Calculated properties

α-cristobalite SiO2(101) surface with 4.9 single silanol groups per nm², Sn atom (in C6H17N3Sn; bonded to 3 N, and to O of the surface) of the adsorbed product of the step O-Sn(NMe2)3* + H → O-Sn(NMe2)2(NMeCH2)* + H2 (earlier: Sn(NMe2)4 binds at O-H and loses NMe2 as HNMe2), surface coverage 0.61 nm⁻² / HSE06 ΔSCF on r2SCAN+rVV10 geometries (remark: its lab check passed, but had no case like this; its calibration, in a metal, may not carry over; the product may have lower forms; less sure, as electrons probably drifted into a level that the hole pulls down) / Sn 3d5/2 binding energy (referenced to the vacuum level of the adsorbate-free surface, calibrated to one measured line): 492.85 eV